DFT results

Q: What does SevenNet-0+D3(BJ) (machine-learned potential) give for TiAlO3 in R3m?
A: The softest optical mode frequency at q = 0 (negative if unstable) is -161.3 cm⁻¹.

Task: estimate the HSE06 hybrid DFT result for BaMoSe3 (barium molybdenum selenide) in P63/mmc, no. 194 (at 2 GPa).
Answer: computed Eg 0.00 eV